Simulation summary

Q: What does r2SCAN+rVV10 give for the band of the O-H stretch of hydrogen-bonded OH bonded to Si (one mode per cell) at the reacting site after the step O-H* + O-MoCl4* → (O)2MoCl3* + HCl (earlier: MoCl5 binds at O-H and loses Cl as HCl) on OH-terminated amorphous SiO₂ (4.1 OH nm⁻²) (simulation cell of 1.5 nm²) (remark: one small patch, and a learned potential made the glass; the product may have lower forms)?
A: The average length of the stretching bonds is 0.975 Å, the axial component of the bond's Cartesian interatomic force constant is 42.8 eV/Å² and the hydrogen-bonded H···O separation is 1.76 Å.